Computed values

Task: estimate the MS2 result for AuLiPtTi in I-4m2.
Answer: calculated band gap 0.00 eV

Q: What does LAK give for GeHfO<sub>8</sub>Pb<sub>2</sub> in Immm (on the lattice of HfSn2GeO8)?
A: The calculated band gap is 1.68 eV.